Computed values

When Mg on a BP(110) substrate is calculated with r2SCAN with HSE06 band edges (remark: this method failed a lab check: a barrier's change between two contacts on one III–V crystal; this method failed a lab check: a barrier's change between two nitrides or other such compounds on Si or Ge), the Schottky barrier to the conduction band is 1.41 eV and the Schottky barrier to the valence band is 0.540 eV.
When a film of Fm-3m NaCl(100) on Fd-3m MgIn2S4(100) is calculated with r2SCAN+rVV10, the work of separation is 0.218 J/m², the shortest distance across the interface is 2.79 angstrom and the interface dipole barrier is -0.673 eV.
We ran r2SCAN+rVV10 on a film of F-43m CuCl(110) on I-42d CuGaS2(101), fit 2 and found that its work of separation is 0.433 J/m², its shortest distance across the interface is 2.16 angstrom and its interface dipole barrier is -0.186 eV.
When CdO in Fm-3m (partner: SrTiO3(001)) is calculated with r2SCAN, the r2SCAN-calculated adhesion work W_adh at the interface with SrTiO3(001) is 1.20 J/m².
We ran r2SCAN+rVV10 on a film of Pnma CuSbS2(001) on C2/c LuNbO4(110) and found that its work of separation is 0.830 J/m², its shortest distance across the interface is 2.16 angstrom and its interface dipole barrier is 0.957 eV.
When P212121 GeF2(011) with a P-31m Li2ZrF6(10-10) overlayer, fit 2 is calculated with r2SCAN+rVV10 with HSE06 band edges, the valence-band edge of Li2ZrF6 above that of GeF2 is -3.12 eV and the conduction-band edge of Li2ZrF6 above that of GeF2 is 0.722 eV.
We ran r2SCAN+rVV10 on Fm-3m NaI(100) on Pc Ag2ZnSiS4(010) and found that its work of separation is 0.278 J/m², its shortest distance across the interface is 2.76 angstrom and its interface dipole barrier is -0.893 eV.
We ran r2SCAN+rVV10 on the Ti2N(110) (anti-rutile structure)–Cr(110) interface and found that its work of separation is 3.29 J/m², its work of adhesion (capped at twice the metal surface energy) is 3.29 J/m², its angle of contact is 87.1 ° and its interfacial separation is 1.83 angstrom.